DFT results

r²SCAN+U run on MnMgLa2O6 (space group P21/c, monoclinic), (11-2) surface finished: VBM depth below vacuum = 6.22 eV